Computed values

PET-MAD-S 1.6+D3(BJ) (machine-learned potential) run on Ga7AlTe2Se6 in P3m1 finished: B_0 = 30 GPa
DFT (LDA) run on 2Ha-TaSe2 finished: average DOS within approximately ±0.2 eV of the Fermi level = 0.840 states/eV per atom
SevenNet-0 (machine-learned potential) run on OsTlBr6 in R-3m, -1.5% uniaxial strain along [11-20] finished: strain energy = 0.090 meV/atom, σ (uniaxial, tension positive) = -0.051 GPa
DFT (r2SCAN) run on AgSnTlS3 in Cmcm, +0.8% biaxial strain in the (001) plane finished: 50th-percentile optical transition energy = 3.632 eV, strain energy = 0.441 meV/atom, mean in-plane normal stress in the tension-positive convention = 0.427 GPa